{"formula": "Ca4Cu3Al", "sg": "No. 8", "xc": "r2SCAN", "shear modulus [GPa]": 16, "Young's modulus [GPa]": 41}
{"formula": "CuAlTe2", "sg": "No. 122", "xc": "r²SCAN+rVV10", "volume [Å³/atom]": 27.1}